First-principles data

At the PBE0-D3(BJ)//ωB97X-D3(BJ) level, gaseous Co(iPr-amd) (name: (N,N'-diisopropylacetamidinato)cobalt) (remark: not checked against measurements; a ground state's spin is unsure) shows an electron affinity (adiabatic) of 0.50 eV and an anion vertical electron detachment energy (VEDE) of 0.65 eV.